Simulation summary

aqueous conversion of [Zn(C2H7NO)(H2O)4]²⁺ (octahedral, singlet, ligand bound by 1 alcohol OH and 1 amine N, protonated at coordinated alcohol O) to [Zn(C2H7NO)(H2O)5]²⁺ (octahedral, singlet, ligand bound by 1 amine N, protonated at alcohol O), balanced by liquid water; ligand, in any protonation state: ethanolamine by ωB97M-V/SMD//B3LYP-D4 with no outer waters (remark: not checked against measurements) → standard ΔG at 25 °C 20.4 kJ/mol
decomposition CH₂CHCH₂* → CH₂CHCH* + H* over Ni-terminated δ-Ni₂Si(100), indexed with b < a < c by harmonic transition-state theory on r2SCAN+rVV10//rev-vdW-DF2 (remark: the same calculation in rev-vdW-DF2 missed its lab check on barriers) → log10 of the rate constant of the forward reaction in s⁻¹ at 200 °C 4.5, log10 of the rate constant of the forward reaction in s⁻¹ at 300 °C 5.9, log10 of the rate constant of the forward reaction in s⁻¹ at 400 °C 7.0, log10 of the backward rate constant in site⁻¹ s⁻¹ at 300 °C and unit coverages 10.2
adsorbate-free Si(001)-(2×1) with one Ge atom immediately below the reaction site, reaction AsH3(g) → AsH2* + H* (dissociative adsorption) at the two atoms of one dimer (bare Si and bare Si), 2.36 nm² cell by rev-vdW-DF2//r2SCAN+rVV10 (remark: r2SCAN+rVV10 missed its lab check on barriers) → transition-state energy relative to the adsorbed state 0.57 eV, apparent barrier referenced to separated reactants -0.31 eV, reverse activation energy 1.98 eV
Cu2O(100) with 5.6 bridging OH per nm² (a model of copper's native oxide), carrying the product of O-H* + Ru(PhEt)(Et-chd) → O-Ru(PhEt)(Et-chd·H)*, reaction Ru(PhEt)(Et-chd·H)* + H2 → Ru(Et-chd·H)(H2)* + PhEt, 1.43 nm² cell, gas at 10 Pa by transition-state theory on HSE06-D3(BJ)//r2SCAN+rVV10 (remark: not checked against measurements; a lower path may exist; from a constrained structure, not a true saddle; with estimated vibrations) → common logarithm of the net per-site reaction rate in s⁻¹ at 150 °C, competition from other reactions ignored -6.8, common logarithm of the net per-site reaction rate in s⁻¹ at 250 °C, competition from other reactions ignored -4.8, common logarithm of the net per-site reaction rate in s⁻¹ at 350 °C, competition from other reactions ignored -3.4, common logarithm of the net per-site reaction rate in s⁻¹ at 450 °C, competition from other reactions ignored -2.3
the gas-phase dissociation GeH2Br2⁻ → GeH2Br⁻ + Br by ωB97M-V//ωB97X-D3(BJ) (remark: not checked against measurements) → dissociation energy at 0 K 2.18 eV
pristine CoSi₂(111) terminated by a complete Si–Co–Si triple layer, surface Si atom (bonded to H, 3 Co and 2 Si; level with the adsorbate-free surface's top heavy atom) beside reacted H2 (split into 2 × H (on Co and Si)), coverage 0.91 per nm² by RPBE ΔSCF on r2SCAN+rVV10 geometries (remark: its lab check passed, but had no case like this; other products may be lower) → Si 2p3/2 XPS peak position on a Fermi-referenced binding-energy scale calibrated with one measured line 99.01 eV, Si 2p3/2 binding energy shift relative to the substrate peak -0.49 eV
(001)-oriented monoclinic HfO₂ after surface hydroxylation (7.6 × 10¹⁴ OH/cm² in bridging sites), Hf atom (in C6H16HfN2; bonded to 2 N, and to 3 O of the surface) of the adsorbed product of the step O-H* + O-Hf(NEtMe)3* → (O)2Hf(NEtMe)2* + HNEtMe (earlier: Hf(NEtMe)4 binds at O-H and loses NEtMe as HNEtMe), coverage 0.95 per nm² by r2SCAN ΔSCF on r2SCAN+rVV10 geometries (remark: its lab check passed, but had no case like this; the product may have lower forms; less sure for a transition metal in a compound) → Hf 4f7/2 binding energy shift relative to the substrate peak -0.55 eV, Hf 4f7/2 initial-state shift vs. the substrate line -0.65 eV, final-state relaxation term in BE(Hf 4f7/2) − BE(substrate Hf 4f7/2) 0.10 eV
the gas-phase dissociative electron attachment e⁻ + Fe(CO)4(OH2) → Fe(CO)3(OH2)⁻ (as loosely held pieces) + CO by PBE0-D3(BJ)//ωB97X-D3(BJ) (remark: not checked against measurements; the double hybrid and the other functionals disagree; a ground state's spin is unsure) → 0 K thermochemical limit for the reaction -0.17 eV
an isolated pair of neutral La and Ir atoms, lowest electronic state found, spin-unrestricted by scalar-relativistic PBE0 (remark: unlike r2SCAN's) → net number of unpaired electrons at 0.6 Å 2
the gas-phase reaction Rh(thd)(cod) + H2 → RhH(cod) + Hthd, cod: 1,5-cyclooctadiene, thd: 2,2,6,6-tetramethyl-3,5-heptanedionato by transition-state theory on ωB97M-V//PBE0-D3(BJ) (remark: not checked against measurements; the saddle lies below the separated products; oxidative addition wasn't searched) → log10(k′/s⁻¹), with k′ the pseudo-first-order rate constant at 100 Pa co-reactant and 200 °C -8.4, log10(k′/s⁻¹), with k′ the pseudo-first-order rate constant at 100 Pa co-reactant and 300 °C -6.2, log10(k′/s⁻¹), with k′ the pseudo-first-order rate constant at 100 Pa co-reactant and 400 °C -4.7
gas-phase dissociative electron attachment e⁻ + RhCp(NMe3) → Rh(NMe3) + Cp⁻ by r2SCAN-D4//ωB97X-D3(BJ) (remark: not checked against measurements) → 0 K thermochemical limit for the reaction 1.86 eV
an adlayer of HfCp on Si-terminated HfSi(210) (axes b < c < a), 1.07 nm² cell by optB88-vdW//rev-vdW-DF2 (remark: not checked against measurements; a forced packing, past saturation) → mean formation energy per adsorbate at 5.6 per nm², against Hf(s), CH₄(g) and H₂(g) 5.29 eV
Ga interstitial in hydrogenated amorphous silicon carbonitride (a-SiCN:H, 39 at.% H), charge 0, mean over cells' lowest sites by r²SCAN (remark: this method missed its lab check; the glass is a bond-switching model) → distance from Ga to its nearest neighbor 1.70 angstrom
the gas-phase ion-pair formation e⁻ + ZrCpBr → ZrBr⁺ + Cp⁻ + e⁻ by r2SCAN-D4//ωB97X-D3(BJ) (remark: not checked against measurements) → 0 K thermochemical limit for the reaction 9.69 eV
bromine-assisted abstraction N₂H₄* + Br* → NH₂NH* + HBr* on Mo(110) precovered with 3.6 Br per nm², 1.12 nm² cell by harmonic transition-state theory on optB88-vdW//rev-vdW-DF2 (remark: the same calculation in rev-vdW-DF2 missed its lab check on clean surfaces' barriers) → log10 of the site-normalized forward rate constant in s⁻¹ at unit coverages, 200 °C -5.9, log10 of the site-normalized forward rate constant in s⁻¹ at unit coverages, 300 °C -2.5, log10 of the site-normalized forward rate constant in s⁻¹ at unit coverages, 400 °C 0.0, log10 of the backward rate constant in site⁻¹ s⁻¹ at 300 °C and unit coverages 7.6
wurtzite InN (P63mc), Mg on In's site by r²SCAN → shortest Mg–N separation, defect charge -1 2.09 angstrom, Mg off-site displacement, q = -1 0.01 angstrom